First-principles data

When CdAs2 (I4122) (+2% biaxial strain in the (110) plane, other dimensions held) is calculated with r2SCAN meta-GGA, the optical absorption threshold at 10 per micron is 1.733 eV, the reflectance (589 nm) is 43.86 %, the n at 589 nm is 4.660, the Im(ñ) at 589 nm is 1.080, the n at 193 nm is 1.220 and the Im(ñ) at 193 nm is 2.170.
We ran MEAM (force field) on orthorhombic V2Pt3 (Immm, orthorhombic) and found that its volume is 14.2 Å³ per atom.
When trigonal Ga2Al4P5As (P3m1, trigonal) (biaxially strained by -4.5% in the (0001) plane) is calculated with r²SCAN+D3(BJ), the volume is 19.3 Å³ per atom.
We ran optPBE-vdW on trigonal Sc2Ti3N4 (P-3m1, trigonal) (+2% biaxial strain parallel to (0001), zero out-of-plane strain) and found that its density of states within about 0.2 eV of the Fermi energy is 0.497 states/eV per atom, its ΔE vs. the undeformed cell is 13.10 meV atom⁻¹ and its mean in-plane stress (negative in compression) is 9.174 GPa.